Calculated properties

Q: What does DLPNO-CCSD(T)/CBS//B3LYP-D4 plus ωB97M-V/SMD solvation give for the reaction in which aqueous F⁻ cleaves the Si-H bond of SiH(OH)2-H (3 additional explicit H₂O, etchant at 1 mol L⁻¹, associative reaction path) (remark: this method missed its lab check; the change with temperature is unreliable)?
A: The log10 of the Eyring rate constant per bond (s⁻¹) at 80 °C and 1 M etchant is -0.9.